DFT results

| formula | space group | system | theory | remark | formation energy [eV] |
|---|---|---|---|---|---|
| GeSi7 | No. 215 | neutral Si monovacancy (V_{Si}) (next to 1 Ge and 3 Si), 32-atom simulation cell, Ge-rich chemical potentials | DFT (PBEsol) | doubtful: it includes the strain energy of another functional's geometry | 3.63 |
| Ge5Si7 | No. 1 | neutral Ge monovacancy (V_{Ge}) (site 4 of 5), 24-atom simulation cell, Ge-rich chemical potentials | PET-OMat-S (machine-learned potential) | - | 2.62 |
| A15 triniobium tin | - | neutral Nb monovacancy (V_{Nb}), 32-atom simulation cell, Sn-rich chemical potentials | PET-MAD-S 1.6 (machine-learned potential) | - | 2.35 |
| InGaZnO4 | R3m | neutral Li interstitial, 28-atom cell, from the pure elements | WC | doubtful: it includes the strain energy of another functional's geometry | -0.14 |